trigonal InGaAlN3 (P3m1), neutral In vacancy defect (VIn) (site 2 of 2), pure-element reservoirs, 36-atom supercell / PBEsol / formation energy E_f 5.7 eV
orthorhombic Ni3Sn (100) surface (Pmmn), 4.3-Å-thick slab / PBE / work function Φ 4.6 eV
cubic aluminum nitride (AlN) (F-43m), neutral Al vacancy defect (VAl), simulation box of 54 atoms / LDA / total magnetic moment per cell 3 Bohr magnetons / maximum local spin moment 0.614 Bohr magnetons
tetragonal Cd2TeSe (P-4m2), neutral Se vacancy defect (VSe), pure-element reservoirs, 32-atom supercell / PBE+D3 / formation energy E_f 2.7 eV
orthorhombic LiC (Immm), with -1.5% equibiaxial strain applied parallel to (100) / PBE+D3 / calculated maximum gap around the Fermi energy 3.208 eV / calculated energy of the lowest unoccupied state relative to the highest occupied state 3.208 eV
trigonal CdZnSSe (P3m1), Br replacing Se (BrSe), 1 of 9 replaced / r²SCAN / substitutional energy 0.9 eV
Li2ClF (P4/mmm), (110) surface, 7.2 Å film / PBEsol+D3(BJ) (remark: doubtful: the cells may differ in a second way, such as a distortion that only some of them made, so their differences needn't come from the stated change) / IP 7.3 eV
trigonal AlVC2 (P3m1), Zn replacing Al (Zn_{Al}) (4-fold site), 12.5% Zn-doped, at a (0001) biaxial strain of +2% (ordered structure's axes) / PBEsol / unit-cell parameter a 3.465 angstrom / unit cell dimension c 8.253 angstrom / average distance from the impurity site to the 4 nearest atoms 2.133 angstrom / change in average atomic volume -0.232 %
orthorhombic Hg5Se2Te3 (Imm2) / PBE / V/N 34 Å³/atom
rhombohedral SrCdF4 (11-20) surface (R-3m), 7.9-Å-thick slab / PBEsol / IP 6.7 eV
triclinic Fe2Pt2NiPd (P1) / PBEsol / magnetization M 1.3 Bohr magnetons per atom
CoPt2NiSi2 (R3m), (11-20) surface, 5.8 Å film / LDA / DOS near EF (about ±0.2 eV) 0.832 states/eV per atom
bismuth (Bi), film with its surfaces parallel to the (11-20) planes, t ≈ 12 Å, outermost Bi atoms replaced with Sn / HSE06 / calculated bandgap energy 0.0 eV
chalcopyrite CuInSe2 (I-42d), Zn substituting for In, 1 in 8 / PBEsol / substitutional energy 0.0 eV
tetragonal Si5GeN8 (I-4) / PBEsol / formation energy per atom -1.0 eV per atom
orthorhombic KHg2 (Imma), Na replacing K (NaK), 1 of 8 replaced / r²SCAN / DOS near EF (about ±0.4 eV) 0.442 states/eV per atom